First-principles data

* Ba2ZnIn4Ge3 (P-4m2): r2SCAN nearest neighbours (In–Ge) 2.74 Å, nearest neighbours (Zn–In) 2.80 Å, nearest neighbours (Ba–Zn) 3.56 Å
* Ag7Zn2GaSn2 (Cmmm): r2SCAN nearest neighbours (Ag–Ag) 2.73 Å, nearest neighbours (Ag–Zn) 2.77 Å, nearest neighbours (Ag–Sn) 2.79 Å, nearest neighbours (Ag–Ga) 2.88 Å
* Sr4AgAu (P4/mmm): r2SCAN nearest neighbours (Sr–Au) 3.31 Å, nearest neighbours (Sr–Ag) 3.37 Å
* Ba4CaCu2Cr4F28 (C2): r2SCAN+U nearest neighbours (Cr–F) 1.77 Å, nearest neighbours (Cu–F) 1.82 Å, nearest neighbours (Ca–F) 2.27 Å, nearest neighbours (Ba–F) 2.64 Å
* KV2AsO8 (C2/m): r2SCAN nearest neighbours (V–O) 1.61 Å, nearest neighbours (As–O) 1.82 Å, nearest neighbours (K–O) 2.81 Å
* Ga2SbS4 (P4/nnc): r2SCAN nearest neighbours (Ga–S) 2.29 Å, nearest neighbours (Sb–S) 2.78 Å
* SrLa3Co2Ti2O12 (C222): r2SCAN+U nearest neighbours (Ti–O) 1.92 Å, nearest neighbours (Co–O) 2.00 Å, nearest neighbours (La–O) 2.51 Å, nearest neighbours (Sr–O) 2.60 Å
* uranium rhodium germanium (Pnma): r2SCAN nearest neighbours (Rh–Ge) 2.55 Å, nearest neighbours (U–Rh) 2.83 Å
* AmS2Cl2 (C2/m): r2SCAN+rVV10 nearest neighbours (S–S) 2.00 Å, nearest neighbours (Am–Cl) 2.72 Å
* BSeCl (C2/m): r2SCAN+rVV10 nearest neighbours (B–Cl) 1.73 Å, nearest neighbours (B–Se) 1.97 Å
* Y2O2(CO3) (C2/c): r2SCAN nearest neighbours (C–O) 1.27 Å, nearest neighbours (Y–O) 2.20 Å
* FePd4CuGa2 (P4/mmm): r2SCAN nearest neighbours (Fe–Pd) 2.63 Å, nearest neighbours (Pd–Ga) 2.63 Å, nearest neighbours (Pd–Cu) 2.64 Å